reaction Ti(CH3NCH2)(N(CH3)2)* → Ti(N(CH3)2)* + CH3NCH2* on Si-terminated C49-TiSi2(021) (axes a < c < b) | optB88-vdW//rev-vdW-DF2 (remark: the same calculation in rev-vdW-DF2 missed its lab check) | forward activation barrier from the adsorbed reactant: 0.92 eV
C–H bond scission of adsorbed CH to C* and H* on Rh(111) | RPBE//rev-vdW-DF2 | forward activation barrier from the adsorbed reactant: 1.10 eV
reaction SiCl2N(C(CH3)(NCH3))(CH3)* → SiClN(C(CH3)(NCH3))(CH3)* + Cl* on Sc/Si-terminated ScSi(010) (axes c < a < b) | RPBE//rev-vdW-DF2 | forward activation barrier from the adsorbed reactant: 0.17 eV
CoSi2(110), Co/Si-terminated: cyclo[CH(SiH3)CHCHCHCH]* → cyclo[CH(SiH2)CHCHCHCH]* + H* | rev-vdW-DF2 (remark: this method missed its lab check; it probably has a faster way to split; DFT didn't follow the whole path) | forward activation barrier from the adsorbed reactant: 0.17 eV | transition-state energy relative to the gas-phase reactant: -1.25 eV
the reaction CHNH2* → NH2* + CH* on Ir(111) | optB88-vdW//rev-vdW-DF2 (remark: the same calculation in rev-vdW-DF2 missed its lab check) | forward activation barrier from the adsorbed reactant: 1.05 eV
MoO2(NH)Cl2_ads → MoO2Cl2_ads + NH_ads on Mo2N(001) (β phase, Mo/N surface termination) | RPBE//rev-vdW-DF2 | forward activation barrier from the adsorbed reactant: 1.64 eV
surface step BH2OC(CF3)(CHC(CF3)(O))* → BHOC(CF3)(CHC(CF3)(O))* + H* on the Cu(111) surface | rev-vdW-DF2 (remark: this method missed its lab check) | forward activation barrier from the adsorbed reactant: 0.34 eV | transition-state energy relative to the gas-phase reactant: 0.13 eV
H-transfer step from adsorbed CHNH to the Mo(110) surface, CHNH* → CNH* + H* | RPBE//rev-vdW-DF2 | forward activation barrier from the adsorbed reactant: 1.11 eV
the reaction SiH3I* → SiH3* + I* on Si-terminated ZrSi2(021) (axes c < a < b) | RPBE//rev-vdW-DF2 | forward activation barrier from the adsorbed reactant: 0.08 eV | transition-state energy relative to the gas-phase reactant: 0.16 eV
*MoO(OH)Cl2 → *MoOCl2 + *OH on the Si-terminated (110) facet of Mo3Si | optB88-vdW//rev-vdW-DF2 (remark: the same calculation in rev-vdW-DF2 missed its lab check) | forward activation barrier from the adsorbed reactant: 0.41 eV
reaction BC* → B* + C* on Al/Rh-terminated RhAl(110) | optB88-vdW//rev-vdW-DF2 (remark: the same calculation in rev-vdW-DF2 missed its lab check) | forward activation barrier from the adsorbed reactant: 1.52 eV
HCOOH(a) → HCO(a) + OH(a) on the cobalt (0001) surface | RPBE//rev-vdW-DF2 (remark: the barrier may be far too high, as the path may not begin at the reactant's lowest pose) | forward activation barrier from the adsorbed reactant: 1.09 eV | transition-state energy relative to the gas-phase reactant: 1.05 eV
conversion of adsorbed Ti(NH2)Cl4 to adsorbed Ti(HCl)(NH)Cl3 on the N/Ti-terminated TiN(100) surface | RPBE//rev-vdW-DF2 | forward activation barrier from the adsorbed reactant: 1.31 eV
H atom transfer from adsorbed PH3 to the Al-terminated θ-CuAl2(001) surface, leaving PH2* | optB88-vdW//rev-vdW-DF2 (remark: the same calculation in rev-vdW-DF2 missed its lab check) | forward activation barrier from the adsorbed reactant: 0.58 eV | transition-state energy relative to the gas-phase reactant: 0.05 eV
O-transfer step from adsorbed CO2 to the Ru(10-15) surface, CO2* → CO* + O* | optB88-vdW//rev-vdW-DF2 (remark: the same calculation in rev-vdW-DF2 missed its lab check) | forward activation barrier from the adsorbed reactant: 0.55 eV | transition-state energy relative to the gas-phase reactant: -0.59 eV
cyclo[CCCHCHCH]* → CHCHCHCC* on Si-terminated PtSi(011) (b < a < c) | r2SCAN+rVV10//rev-vdW-DF2 (remark: the same calculation in rev-vdW-DF2 missed its lab check) | forward activation barrier from the adsorbed reactant: 2.58 eV
the reaction SiFN(CH3)2* → N(CH3)2* + SiF* on Si-terminated MnP-type RhSi(011) (axes b < a < c) | r2SCAN+rVV10//rev-vdW-DF2 (remark: the same calculation in rev-vdW-DF2 missed its lab check; the top lies below the separated reactants or products) | forward activation barrier from the adsorbed reactant: 0.70 eV
elementary reaction Ti(CH3CH(CH2)CH3)F3* → TiF3* + CH3CH(CH2)CH3* on the Al termination of Al3Ti(110) | rev-vdW-DF2 (remark: this method missed its lab check; the saddle has no imaginary mode on a rigid slab; the program warned about an electronic state) | forward activation barrier from the adsorbed reactant: 0.89 eV
surface reaction Al(CH3)ClF* → Al(CH3)F* + Cl* on the Al-terminated γ-TiAl(110) surface | rev-vdW-DF2 (remark: this method missed its lab check) | forward activation barrier from the adsorbed reactant: 0.25 eV | transition-state energy relative to the gas-phase reactant: -1.56 eV
the reaction CHNH* → CH* + NH* on Ru/Si-terminated CsCl-type RuSi(110) | r2SCAN+rVV10//rev-vdW-DF2 (remark: the same calculation in rev-vdW-DF2 missed its lab check) | forward activation barrier from the adsorbed reactant: 1.13 eV
decomposition of adsorbed CH3NH2 to adsorbed CH2NH2 and adsorbed H on silicon-terminated TiSi(210) (indexed with b < c < a) | optB88-vdW//rev-vdW-DF2 (remark: the same calculation in rev-vdW-DF2 missed its lab check) | forward activation barrier from the adsorbed reactant: 1.31 eV | transition-state energy relative to the gas-phase reactant: -0.10 eV
the reaction SiCl2I2* → SiCl2I* + I* on Si-terminated TaSi2(10-12) | optB88-vdW//rev-vdW-DF2 (remark: the same calculation in rev-vdW-DF2 missed its lab check) | forward activation barrier from the adsorbed reactant: 0.11 eV | transition-state energy relative to the gas-phase reactant: -0.54 eV
SiH3* → SiH2* + H* on Co/Si-terminated CoSi(100) | rev-vdW-DF2 (remark: this method missed its lab check) | forward activation barrier from the adsorbed reactant: 0.20 eV
elementary step CH3C* → CH3* + C* on RuAl(100) with Al termination | rev-vdW-DF2 (remark: this method missed its lab check) | forward activation barrier from the adsorbed reactant: 1.25 eV
*Al(C2H5)I → *AlI + *C2H5 on the Al-terminated (110) facet of Al3Ta | rev-vdW-DF2 (remark: this method missed its lab check; the saddle has no imaginary mode on a rigid slab) | forward activation barrier from the adsorbed reactant: 0.82 eV
AlH(CH3)Cl* dissociation into AlHCl* and CH3* on the Al/Ir-terminated IrAl(110) surface | RPBE//rev-vdW-DF2 (remark: a bond is so stretched that an adsorbate may be little more than its pieces) | forward activation barrier from the adsorbed reactant: 0.90 eV
reaction Ta((CH3)3CN)(NH3)* → Ta((CH3)3CNH)(NH2)* on N-terminated ε-TaN(10-11) | r2SCAN+rVV10//rev-vdW-DF2 (remark: the same calculation in rev-vdW-DF2 missed its lab check; a much lower path may exist) | forward activation barrier from the adsorbed reactant: 1.31 eV
reaction CH4* → CH3* + H* on Al/Ni-terminated NiAl(110) precovered with 8.5 CH3 per nm², lateral cell area: 0.94 nm² | rev-vdW-DF2 (remark: this method missed its lab check on clean surfaces' barriers; the barrier may be too high, as the path starts above the reactants' lowest state) | forward activation barrier from the adsorbed reactant: 2.31 eV | Ea,rev (from separately adsorbed products): 0.79 eV | transition-state energy relative to the gas-phase reactant: 2.17 eV | transition-state destabilization relative to the clean surface, both energies referenced to the gas (positive = less stable): 0.93 eV
reaction chain-C6* → CCCC* + C2* on Si-terminated tetragonal MoSi2(112), chain-C6: a chain of bare carbon atoms | r2SCAN+rVV10//rev-vdW-DF2 (remark: the same calculation in rev-vdW-DF2 missed its lab check) | forward activation barrier from the adsorbed reactant: 2.48 eV